DFT results

At the one-shot HSE06 on r²SCAN+rVV10 orbitals and geometries level, a free-standing (011) film of 8 cation layers cut from monoclinic (P21/c) Hf0.5Zr0.5O2 (Hf and Zr in alternate planes, with 1 NH3 taken up on each face per 38 Å² cell) (remark: not checked against measurements; sensitive to the arrangement of H) shows a change in ionization potential relative to the bare film (from the bulk VBM, averaged over both surfaces) of -0.17 eV.